Computed values

reaction RuCp2(g) + 8/3 HCHO(g) → Ru(s) + 5 C2H2(g) + 8/3 CO(g) + 8/3 H2(g) / r2SCAN+rVV10//rev-vdW-DF2 (remark: this method missed its lab check, putting depositions too far uphill) / ΔE$_{el}$ for the reaction 12.44 eV / reaction free energy at 200 °C with each gas at 1 bar 6.57 eV / reaction free energy at 300 °C with each gas at 1 bar 5.53 eV / reaction free energy at 400 °C with each gas at 1 bar 4.48 eV
cubic AlRu [Pm$\bar{3}$m], Pd randomly substituted for Ru, 6% of Ru sites, equivalent to 2.8 per 100 total lattice sites / PBEsol / density of states at the Fermi level 0.76 states/(eV atom)
amorphous In-Ga-Zn oxide (In:Ga:Zn = 2:1:3), Zn atom (bonded to 4 O; 3.82 Å from the defect) at an O vacancy (charge +2; the missing O was bonded to 3 In and 1 Zn; nearest metals Zn at 2.1 Å, In at 2.2 Å, In at 2.4 Å, In at 2.6 Å and In at 3.5 Å) / r²SCAN (remark: such values missed their lab check; a learned potential made the glass; includes a lasting rearrangement of the glass) / ⁶⁷Zn NMR quadrupolar coupling parameter C_Q -21.0 MHz / asymmetry η$_Q$ of the quadrupole coupling tensor 0.23
pristine TiN(100), ordered monolayer of the phosphonic acid C11H25O4P (R-PO(OH)2 → RPO3H* + ½ H2, R = 11-hydroxyundecyl), grafting density 3.2 molecules/nm², 2 per simulation cell / r2SCAN+rVV10 on rev-vdW-DF2 geometries (remark: this kind of calculation missed its lab check; such changes were mostly too negative) / work function change upon coating 1.08 eV
cubic Zn$_7$MgSe$_8$ [F$\bar{4}$3m], substitutional Re on the Zn site ($\mathrm{Re_{Zn}}$), chemically ordered alloy, 4b site, 4 Se neighbors, mean bond length 2.47 Å / HSE06 (remark: spin-orbit coupling matters here, and is left out; less sure for a partly filled d or f shell; the host's gap may be too narrow) / transition level ε(2+/+) measured from the VBM 0.54 eV / transition level ε(2+/+) measured down from the CBM 1.95 eV / transition level ε(+/0) measured from the VBM 1.48 eV / transition level ε(+/0) measured down from the CBM 1.02 eV
amorphous InGaO_x (In/Ga = 1/5), O atom (bonded to 3 Ga at 1.84 to 1.89 Å) (the lower in coupling of 2 such), non-defective cell, melt-quench realization 8 / r2SCAN with semicore states (remark: such values missed their lab check; a learned potential made the glass) / ¹⁷O quadrupole coupling C_Q (eQV_zz/h) 4.56 MHz
amorphous GaZnO_x (Ga/Zn = 5/1), Ga atom (neighbours O at 1.85, 1.85, 1.86 and 1.92 Å; nearest metal Ga at 2.81 Å; 1.89 Å from the defect) at an O vacancy (charge +2; the missing O was bonded to 3 Ga; nearest metals Ga at 1.9 Å, Ga at 2.6 Å, Ga at 2.8 Å, Ga at 3.0 Å and Ga at 3.0 Å) / r²SCAN (remark: not checked against measurements; a learned potential made the glass; includes a lasting rearrangement of the glass; without the cell's charged background, about 0.2 eV higher per unit of positive charge; with the core hole its sign may differ) / initial-state gallium 1s core-electron binding energy minus its mean value in the film without defects 0.37 eV / initial-state chemical shift of the Ga 1s XPS binding energy from the same atom's defect-free value 0.65 eV
cubic Y$_2$O$_3$, substitutional Hf on the Y site ($\mathrm{Hf_{Y}}$), on Y bonded to 6 O at 2.28 Å on average, magnetization 1 μB per cell at charge 0 and 0 μB per cell at charge -1, not the lowest-energy form at charge 0 / DD-r2SCAN (remark: a lower electronic state was found; such barriers missed their lab check, and real ones can be far lower) / classical thermal barrier for electron capture from the 1D configuration-coordinate model, starting charge state 0 0.06 eV / ΔE$_b$ for e⁻ capture (Marcus), initial charge state 0 0.06 eV
α-cristobalite SiO$_2$(101) slab bearing 4.9 single silanols (≡Si-OH) per square nanometer of surface, band of the O-H stretch of weakly hydrogen-bonded OH bonded to Si (the higher in wavenumber of 2 such; 2 modes per cell) at the reacting site after the step O-SiMe3* + AlCl3 → O-AlCl2* + SiMe3Cl (earlier: SiMe3(NMe2) binds at O-H and loses NMe2 as HNMe2), 1.6 nm² surface cell / r2SCAN+rVV10 (remark: not checked against measurements; the product may have lower forms) / integrated IR absorption intensity per cell, polarised along the surface normal 22 km/mol
β-Si$_3$N$_4$(0001) with NH$_2$ and NH coverages of 6.0 and 6.0 nm⁻², band of the Si-N stretch of NH2 bonded to Si (mixed with the motion of the slab's own bonds; one mode per cell) at the reacting site before the step N-H* + SiCl4 → N-SiCl3* + HCl, 1.5 nm² surface cell / PBEsol (remark: not checked against measurements; rough, from few k-points) / I$_{IR}$ per cell (in-plane, x + y) 160 km/mol
interstitial H in amorphous Ga-Sn oxide (Ga:Sn = 1:1) / r²SCAN (remark: a learned potential made the glass; not checked against measurements; only 5 of 12 sites gave a value) / σ of the lowest single-hop energy barrier over sites, metal-bound H → hydroxyl, charge -1 0.30 eV
hexagonal Os [P6$_3$/mmc], indium on an osmium site at an I2-type (0001) stacking fault / r²SCAN (remark: this method missed its lab check; the reference site may not be converged) / Δγ per 1% of sites (dilute random solution estimate) -50.6 mJ/m²
Ge(001)-(2×1) with all other surface sites capped by H, reaction SiH2CH3* + H* → SiH2* + CH4(g) (elimination from an adsorbed fragment; the group's CH3 leaves with the other site's H) at neighbouring atoms of two dimers in one row (Ge-SiH2CH3 and Ge-H), 2.56 nm² supercell / HSE06-D3(BJ)//r2SCAN+rVV10 with a ωB97M-V cluster correction (remark: not checked against measurements; a lower path may exist; a spin crossing wasn't calculated; a state with two lone dangling bonds may have a lower, spin-polarized form) / activation energy 2.70 eV
magnesium and tungsten co-doped zinc blende AlN, 25 at.% Mg and 8.33 at.% W on the cation sublattice, σ = 0, single SQS configuration, Al$_{32}$Mg$_{12}$W$_4$N$_{48}$ / HSE06 on r2SCAN+rVV10 geometries (remark: not checked against measurements) / VBM position with the wurtzite VBM as zero, anion-aligned -0.43 eV / LUMO level relative to the wurtzite phase's LUMO, aligned at the anions 0.48 eV
amorphous multicomponent oxide with In, Ga and Zn cations in a mole ratio of 1:4:1, O atom (bonded to 1 In, 1 Ga and 2 Zn; 3.69 Å from the defect) at interstitial H (charge -1; as H on metal; nearest metals Ga at 1.7 Å, Ga at 1.8 Å, Ga at 2.7 Å, Ga at 2.9 Å and Zn at 3.2 Å) / r²SCAN (remark: not checked against measurements; a learned potential made the glass; usually not the lowest form at this charge; without the cell's charged background, about 0.2 eV higher per unit of positive charge; with the core hole its sign may differ) / initial-state oxygen 1s core-electron binding energy minus its mean value in the film without defects -0.33 eV / initial-state chemical shift of the O 1s XPS binding energy from the same atom's defect-free value -0.29 eV
hexagonal GaN [P6$_3$mc], nitrogen vacancy at a perfect basal screw dislocation, Burgers vector 1/3⟨11-20⟩, line along ⟨11-20⟩, core structure: shuffle set, in the middle of a six-membered ring, one defect per 12.7 Å of line / r²SCAN / distance from the dislocation core center to the most stable site, q = +1 1.6 angstrom / excess Voronoi volume, in the undecorated dislocation core, of the lowest-energy site for defect charge +1 2.6 %
fluorite CaF$_2$, F self-interstitial next to substitutional Na on the Ca site ($\mathrm{F_{i}}$–$\mathrm{Na_{Ca}}$), charge 0, Cs symmetry, local vibrational mode: the 2nd highest of 3, mainly a stretch of Ca-F / r²SCAN (remark: the structure may be metastable in r2SCAN; the structure changed as it relaxed; may lie within the host's longitudinal optical band) / harm. freq. 462 cm-1 / vibrational wavenumber in the harmonic approximation using a cell with 72 sites and a single k point 466 cm-1
Re adatom on free-standing 1L 1H-MoTe$_2$ with one top-face Te atom exchanged for O / r2SCAN+rVV10 (remark: this method missed its lab check) / −ΔE$_{ads}$ at the most stable site, relative to the free atom 4.96 eV / energy at the top of the pass-through barrier, relative to the atom far from the sheet -3.74 eV / energy relative to bulk Re at its deepest site 3.00 eV / energy relative to bulk Re at the transition state for passing through 4.22 eV / most favorable site energy, adatom on the perfect sheet as reference -3.48 eV / saddle-point energy for permeation through the sheet, relative to an adatom on the pristine sheet -2.26 eV
unsaturated bond on a Si atom bonded to three C atoms, close to the interface of SiO$_2$ on 4H-SiC(11$\bar{2}$0), 0.8 Å into the 4H-SiC from interface 1, total charge 0, reaction: Si-H + H2O → Si-OH + H2 / r²SCAN (remark: one path at one site in one model; more than one step, with one saddle converged; not checked against measurements) / transition state (TS) energy with the non-interacting neutral passivated defect and H$_2$O gas molecule as the reference 1.37 eV
bilayer of GaSe-type GaInSe2 (Se-In-Ga-Se from the bottom) on ZrSe2 sliding from AbC AbbA to AbC BccB stacking, stacking order: bottom → top, anions: uppercase, in-plane lattices: strained to match / optB86b-vdW (remark: not checked against measurements) / unit cell length a 3.826 angstrom / shift in the vacuum electrostatic potential step, Δ(V$_{above}$ − V$_{below}$) -51.7 mV / switchable 2D polarisation (half the magnitude of the change in vertical dipole per unit area) 0.229 pC/m
HI(ads) → H(ads) + I(ads) over Mo(110) at 1.8 nm⁻² CH$_2$CHCHCH$_2$ precoverage, supercell area of 1.12 nm² / optB88-vdW//rev-vdW-DF2 (remark: the same calculation in rev-vdW-DF2 missed its lab check on clean surfaces' barriers; the layer has a lower arrangement that the search missed; any barrier to entering the layer is left out; the saddle is mainly another motion than the bond's breaking) / E$_{TS}$ relative to the gas-phase reactant -0.73 eV
4H-SiC [P63mc], Cl on C's site next to interstitial F, on the quasi-cubic site of C, net spin 0 μB at charge +2 and 1 μB at charge +1 / r²SCAN (remark: such barriers missed their lab check, and real ones can be far lower) / ΔE$_b$ for e⁻ capture (Marcus), initial charge state +2 0.06 eV / ΔE$_b$ for hole capture, q = +1 (classical, from potential energy curves along the configuration coordinate) 0.64 eV / E$_b$ (Marcus), hole capture, q = +1 0.86 eV
Hf/C co-doped Al$_{0.67}$Sc$_{0.33}$N (4.17% Hf on metal sites, 4.17% C on anion sites) constrained to the flat-layered hexagonal geometry, σ = 0, single SQS configuration, Al$_{30}$Sc$_{16}$Hf$_2$C$_2$N$_{46}$ / r2SCAN+rVV10 (remark: not checked against measurements) / energy relative to the wurtzite phase 74.4 meV per formula unit
gas-phase dissociation AuCl(PMe3) → Au(PMe3) + Cl / CCSD(T)//ωB97X-D3(BJ) (remark: not checked against measurements) / BDE(0 K) 4.62 eV
product complex of the gas-phase protolysis Ir(CH2CHCHCH2)Cp + HI → Ir(CH2CHCHCH2)I + CpH, singlet state / ωB97X-D3(BJ) / d(Ir–C) for the bond broken by the reaction 2.14 angstrom / iridium-carbon bond order from Mayer analysis for the bond that the reaction breaks 2.29 / d(H–I) for the bond broken by the reaction 2.82 angstrom / hydrogen-iodine bond order from Mayer analysis for the bond that the reaction breaks 0.00 / Ir-I bond distance (bond that forms during the reaction) 2.66 angstrom / Mayer bond order (MBO) of the Ir–I bond created during the reaction 0.76
α-Al$_2$O$_3$ [R$\bar{3}$c], interstitial P ($\mathrm{P_{i}}$) / DD-RSH-CAM (remark: a lower state may be missing; the guest may have taken a host atom's site; this method missed its lab check) / lower end of the stable charge-state range -3 e
a Si dangling bond (backed by two Si and one O) near the interface of HfSiO4 on Si(001), 0.7 Å into the Si from interface 1, the upper (001) face of Si against HfSiO4, total charge -1, reaction: Si-H → H in one of that atom's back bonds / r2SCAN + transition-state theory with a kT/h prefactor (remark: one path at one site in one model; a carrier stays in the bands, so the reacting atoms have another charge; the same calculation in HSE06 missed its lab check) / log10 of the ZPE-corrected forward rate constant in s⁻¹ at 125 °C -11.1 / log10 of the ZPE-corrected forward rate constant in s⁻¹ at 400 °C -1.0
wurtzite AlN [P6$_3$mc], substitutional Zr on the Al site ($\mathrm{Zr_{Al}}$), charge 0, spin 1/2, about Cs symmetry, nucleus: Al with 4 N at 1.87 to 1.92 Å, 2.95 Å from the atom with the most spin, mean of 2 alike / r2SCAN on HSE06 geometries (remark: the isotropic part lacks core polarization) / a$_{iso}$(²⁷Al) 5.60 MHz / b(²⁷Al) = (A$_∥$ − A$_{iso}$)/2 -0.56 MHz
one O atom on free-standing graphene with a divacancy whose 4 rim atoms each carry one H / rev-vdW-DF2 on r2SCAN+rVV10 geometries (remark: r2SCAN+rVV10 missed the one such barrier measured; only between two bound sites, not for getting free; a lower state that displaces an atom of the sheet isn't counted; partly strain, at r2SCAN+rVV10's lattice constant) / barrier to pass through the sheet from its deepest site 0.92 eV
the reaction Ni(acac)2* → Ni(CH3C(O)CHC(CH2)O)(acac)* + H* on Ni/Si-terminated NiSi(111) precovered with 3.9 I per nm², 1.54 nm² cell, acac: acetylacetonate / harmonic transition-state theory on rev-vdW-DF2 (remark: this method missed its lab check on clean surfaces' barriers; may be too fast, as any rise to the separated fragments isn't counted) / base-10 logarithm of the forward reaction rate constant in s⁻¹ at 200 °C -1.4 / base-10 logarithm of the forward reaction rate constant in s⁻¹ at 300 °C 1.2 / base-10 logarithm of the forward reaction rate constant in s⁻¹ at 400 °C 3.1 / log10 of the reactive sticking coefficient at 300 °C, neglecting site blocking by the layer -2.3
amorphous InGaO_x (In/Ga = 3/1), O atom (bonded to 4 In; 3.83 Å from the defect) at interstitial H (charge +1; as a hydroxyl; nearest metals In at 2.5 Å, In at 2.7 Å, In at 2.9 Å, In at 3.0 Å and In at 3.1 Å) / HSE06 on r2SCAN geometries (remark: such values missed their lab check; a learned potential made the glass) / ¹⁷O quadrupole coupling C_Q (eQV_zz/h) -1.45 MHz
Ni2Si [Pnma], Cd on Si's site, rich limits set by the pure elements or spontaneous vacancies, ignoring other compounds / PBEsol on r2SCAN geometries (remark: not checked against measurements) / defect formation energy of dissolved Cd, Ni-rich chemical potentials, bulk Cd reference 0.47 eV / defect formation energy of dissolved Cd, Si-rich chemical potentials, bulk Cd reference 2.34 eV